DFT results

Cd4SSe2Te (R3m, No. 160) was studied in PBEsol, where its bulk modulus B_0 equals 50 GPa.
Within MACE-MPA-0 (machine-learned potential), RuNiGe2 (P4/mmm) is found to have a bulk modulus B_0 of 175 GPa.
Within MACE-MPA-0 (machine-learned potential), I3Li7O2 (I4/mmm, No. 139) is found to have a bulk modulus B_0 of 11 GPa.
Within HSE06, SrNi2Cd (R-3m) is found to have a bulk modulus B_0 of 56 GPa.
CVZr (I-42d, No. 122) was studied in PET-MAD-S 1.6 (machine-learned potential) (remark: doubtful: the cell is unstable against strain in DFT), where its bulk modulus B_0 equals 177 GPa.
Within PBEsol, Se4TeZn5 (Imm2, No. 44) is found to have a bulk modulus B_0 of 61 GPa.
Within PET-OMAD-S (machine-learned potential), MgCd2S2Se (Imm2) is found to have a bulk modulus B_0 of 55 GPa.
Within HSE06, GeIrTi (F-43m, No. 216) is found to have a bulk modulus B_0 of 182 GPa.